First-principles data

Compound  Space group  Method  Result
cobalt metaborate (CoB$_{2}$O$_{4}$)  C2/c  r2SCAN+U  isochoric specific heat at 298 K 0.658 J/(g K)
Ba$_{3}$Hf$_{2}$O$_{5}$S$_{2}$  I4/mmm  r²SCAN  rms displacement along one axis at 298 K (Ba) 0.084 Å; rms displacement along one axis at 298 K (Hf) 0.060 Å; rms displacement along one axis at 298 K (O) 0.089 Å; rms displacement along one axis at 298 K (S) 0.080 Å